Calculated properties

1. amorphous InGaZnO4 of low density (5.53 g/cm³), Ga atom (bonded to 4 O; to 5 O without the defect; 2.24 Å from the defect) at an O vacancy holding one H (charge -1; as H on metal; the missing O was bonded to 1 Ga and 3 Zn; nearest metals Zn at 2.0 Å, Ga at 2.2 Å, Zn at 2.5 Å, Zn at 2.5 Å and Zn at 2.7 Å): HSE06 on r2SCAN geometries (remark: such values missed their lab check; a learned potential made the glass; it may ionize in a larger cell; metals trap two of the electrons, and in HSE06 such forms are almost never as stable as charge +1) ⁷¹Ga NMR quadrupolar coupling parameter C_Q 44.3 MHz